First-principles data

a free-standing (001) film of 6 cation layers cut from non-polar orthorhombic (Pbcn) HfO2, indexed on a 4.9 × 5.7 × 5.2 Å cell, with 1 H2O taken up on each face per 28 Å² cell
functional: PBEsol on r2SCAN+rVV10 geometries
remark: the same calculation in r2SCAN+rVV10 missed its lab check
surface energy (mean of both faces, relative to the crystal and free H2O at 0 K): 0.66 J/m^2
adsorption energy per H2O relative to the bare film (negative if favorable): -1.751 eV